Simulation summary

crystal; case; functional; remark; result
reaction Rh(Me-amd)(CO)2* → Rh(Me-amd)(CO)* + CO* on Rh(111) precovered with 7.6 CO per nm²; 1.57 nm² cell, Me-amd: N,N'-dimethylacetamidinate; harmonic transition-state theory on r2SCAN+rVV10//rev-vdW-DF2; "the same calculation in rev-vdW-DF2 missed its lab check on clean surfaces' barriers; the slab's lower magnetic state isn't used; may be too fast, as any rise to the separated fragments isn't counted"; "log10 k_fwd (s⁻¹) at 200 °C 11.3; log10 k_fwd (s⁻¹) at 300 °C 11.8; log10 k_fwd (s⁻¹) at 400 °C 12.1"
conversion of Ru(acac)2(CO)2* to co-adsorbed Ru(CH3C(O)CHC(CH2)O)(acac)(CO)2* and H* on Ru(0001) covered beforehand with 5.0 CH3 per nm²; 1.59 nm² cell, acac: acetylacetonate; harmonic transition-state theory on RPBE//rev-vdW-DF2; "may be too fast, as any rise to the separated fragments isn't counted; the reactant is unbound in this method, so this means little"; "log10 k_fwd (s⁻¹) at 200 °C 10.7; log10 k_fwd (s⁻¹) at 300 °C 11.1; log10 k_fwd (s⁻¹) at 400 °C 11.3"
reaction MoCp(CO)2(NO)* → Mo(cyclo[CCHCHCHCH])(CO)2(NO)* + H* on Mo(110) precovered with 9.1 NH per nm²; surface cell area 1.75 nm²; harmonic transition-state theory on optB88-vdW//rev-vdW-DF2; "the same calculation in rev-vdW-DF2 missed its lab check on clean surfaces' barriers; the layer has a lower arrangement that the search missed; the barrier may be too high, as the path starts above the reactants' lowest state; may be too fast, as any rise to the separated fragments isn't counted"; "log10 k_fwd (s⁻¹) at 200 °C -8.7; log10 k_fwd (s⁻¹) at 300 °C -4.8; log10 k_fwd (s⁻¹) at 400 °C -2.1; log10 of the reactive sticking coefficient at 300 °C, neglecting site blocking by the layer 0.0"
the reaction CCCH2O* → CH2CC* + O* on Ir(100); -; harmonic transition-state theory on r2SCAN+rVV10//rev-vdW-DF2; the same calculation in rev-vdW-DF2 missed its lab check on barriers; "log10 k_fwd (s⁻¹) at 200 °C 4.5; log10 k_fwd (s⁻¹) at 300 °C 6.1; log10 k_fwd (s⁻¹) at 400 °C 7.2; log10 of the reverse rate constant in s⁻¹ at 300 °C, per site at unit coverages 0.8"
Ni(NO)* dissociation to Ni* + NO* over Al-terminated NiAl(100); -; harmonic transition-state theory on rev-vdW-DF2; this method missed its lab check on barriers; "log10 k_fwd (s⁻¹) at 200 °C 3.2; log10 k_fwd (s⁻¹) at 300 °C 4.9; log10 k_fwd (s⁻¹) at 400 °C 6.0; log10 of the reverse rate constant in s⁻¹ at 300 °C, per site at unit coverages -5.6"
amidinate ligand loss from Al(N(CH3)2)(Me-amd)* to give Al(N(CH3)2)* and Me-amd* on Al/Ru-terminated RuAl(110); Me-amd: N,N'-dimethylacetamidinate; harmonic transition-state theory on RPBE//rev-vdW-DF2; -; "log10 k_fwd (s⁻¹) at 200 °C 2.5; log10 k_fwd (s⁻¹) at 300 °C 4.2; log10 k_fwd (s⁻¹) at 400 °C 5.4; log10 of the reverse rate constant in s⁻¹ at 300 °C, per site at unit coverages 5.8"